First-principles data

## Ni2HfSi2(100) in I4/mmm, #139, d_slab = 7.4 Å
PW91 results
remark: doubtful: it includes the strain energy of another functional's geometry
E_surf: 2.19 J m-2

## SrLaCuO4 in I4mm, (100) surface, 7.6 Å film
SevenNet-l3i5 (machine-learned potential) results
E_surf: 0.84 J m-2

## ferroelectric LN(11-20) in R3c, #161, d_slab = 10.1 Å
optB86b-vdW results
remark: doubtful: it includes the strain energy of another functional's geometry
E_surf: 1.26 J m-2

## LiPd3(111) in Pm-3m, #221, d_slab = 4.5 Å
PET-OMat-S (machine-learned potential) results
E_surf: 1.17 J m-2

## delafossite CuRhO2 in R-3m, (11-20) surface, 7.7 Å film
PET-OMAD-S (machine-learned potential) results
E_surf: 1.43 J m-2

## NiPtCo(100) in Imm2, #44, d_slab = 6.6 Å
EAM (force field) results
E_surf: 2.61 J m-2

## In2Ga2P3Bi in Cm, (010) surface, 6.1 Å film
DFT-LDA results
remark: doubtful: it includes the strain energy of another functional's geometry
E_surf: 0.67 J m-2

## GaInN2(11-20) in R-3m, #166, d_slab = 9.4 Å
r²SCAN results
E_surf: 1.59 J m-2